Simulation summary

We ran DFT (PBEsol) on Mg2Zn4S3Te3 [P3m1] and found that its lowest optical phonon at the zone centre (negative if imaginary) is 24.26 cm⁻¹, its mean lattice thermal conductivity at 300 K is 4.690 W/(m K), its lattice thermal conductivity across the c axis at 300 K is 5.742 W/(m K) and its mean lattice thermal conductivity at 300 K with a single isotope of each element is 4.833 W/(m K).

We ran DFT (PBEsol) on Pb2 Se4 Sn1 Zn1 [Pm] and found that its lowest optical phonon at the zone centre (negative if imaginary) is 16.16 cm⁻¹.

When MgGeP2 [I-42d] (+2% biaxial strain in the (100) plane) is calculated with HISS+SOC, the lowest optical phonon at the zone centre (negative if imaginary) is 123.7 cm⁻¹.

When LiFeF6 [P312] is calculated with MACE-MPA-0 (machine-learned potential), the lowest optical phonon at the zone centre (negative if imaginary) is 74.52 cm⁻¹.

We ran PET-MAD-S 1.6 (machine-learned potential) on VP2 [C2/m] (+1.6% uniaxial strain along [001], other dimensions held) and found that its lowest optical phonon at the zone centre (negative if imaginary) is 220.3 cm⁻¹.

We ran HSE12s on Ba3 Bi2 Ca2 O2 [P-4m2] and found that its lowest optical phonon at the zone centre (negative if imaginary) is -193.1 cm⁻¹.

We ran HSE06 hybrid DFT on Al1 In2 Mg1 Sr2 [Cm] and found that its lowest optical phonon at the zone centre (negative if imaginary) is 68.02 cm⁻¹.

We ran DFT (PBEsol) on Cd1 N1 Sc1 Y2 [P4/mmm] and found that its lowest optical phonon at the zone centre (negative if imaginary) is 102.0 cm⁻¹.

We ran SevenNet-0 (machine-learned potential) on BaAuNiAs2 [I-4m2] (remark: doubtful: it relaxed to a cell whose proportions differ from the given one's by over 8%) and found that its lowest optical phonon at the zone centre (negative if imaginary) is -48.40 cm⁻¹.

When Ag2GeS2Te [Cmc21] (+1.5% shear strain between [010] and [001]) is calculated with PET-MAD-S 1.6 (machine-learned potential), the lowest optical phonon at the zone centre (negative if imaginary) is 22.24 cm⁻¹.

When Ba2 Br2 Hg1 O2 [C2/m] (+2.4% uniaxial strain along [001], other dimensions held) is calculated with DFT (PBEsol), the lowest optical phonon at the zone centre (negative if imaginary) is 56.37 cm⁻¹, the mean electronic relative permittivity is 3.967 and the long-wavelength refractive index (mean over directions) is 1.992.

We ran optB88-vdW on LiTaTe2 [P63/mmc] and found that its lowest optical phonon at the zone centre (negative if imaginary) is 31.41 cm⁻¹.

When Ag1 In1 Zn1 Zr1 [P4mm] is calculated with HISS, the lowest optical phonon at the zone centre (negative if imaginary) is 87.81 cm⁻¹.

We ran DFT (PBEsol) on In1 Mg5 Pd1 [P4/mmm] and found that its lowest optical phonon at the zone centre (negative if imaginary) is 96.68 cm⁻¹.

We ran r2SCAN+rVV10 on Ag2WS4 [I-42m] and found that its lowest optical phonon at the zone centre (negative if imaginary) is 47.53 cm⁻¹.

We ran GFN1-xTB (tight binding) on Pb2SeTe [P4/nmm] (+1.6% biaxial strain in the (001) plane) and found that its lowest optical phonon at the zone centre (negative if imaginary) is -107.7 cm⁻¹.